First-principles data

RPBE//r²SCAN+rVV10 gives the reaction O-H* + InCp → O-In* + CpH (first ligand exchange) on hydroxylated bixbyite In2O3(111) with 3.4×10¹⁴ cm⁻² bridging OH groups (1.78 nm² surface cell) (remark: not checked against measurements; a bond of the adsorbed molecule has already changed) a pre-reaction adsorption energy, negative when bound of -0.56 eV. HSE06 predicts that C on O's site in wurtzite ZnO (space group P63mc) (net spin 2 μB at charge 0 and 1 μB at charge -1) (remark: such barriers missed their lab check, and real ones can be far lower) has a classical electron-capture energy barrier from the crossing of the configuration-coordinate curves, initial charge 0 of 0.05 eV, a Marcus-theory energy barrier to electron capture, initial charge 0 of 0.05 eV and an activation barrier for capture of a hole at charge -1, Marcus model of 0.75 eV. HSE06 on r²SCAN geometries predicts that an O atom (bonded to 4 Zn at 1.85 to 2.03 Å) in amorphous In-Ga-Zn-O (In:Ga:Zn = 2:1:3) (quenched sample no. 5, free of defects) (remark: such values missed their lab check; a learned potential made the glass; the sign means little, as η is near 1) has a ¹⁷O quadrupolar coupling constant C_Q of 1.88 MHz. G0W0@ωB97X-D3(BJ)//ωB97X-D3(BJ) predicts that gaseous Zn(OEt) (name: ethoxozinc) (remark: not checked against measurements) has an ionization energy of occupied level 13, counted from the highest, degenerate levels grouped of 29.5 eV.